Simulation summary

crystal	space group	case	functional	result
Mn₃Co intermetallic	No. 194	-	DFT-r2SCAN	lattice constant a 4.920 Å; lattice constant c 3.907 Å; density 9.075 g/cm³; mean distance to the nearest neighbour 2.404 Å
ordered Ta₀.₅Nb₀.₅Pd₃	No. 11	under an applied pressure of 4 GPa	DFT-r2SCAN	density of states within about 0.4 eV of the Fermi level 0.518 states/eV per atom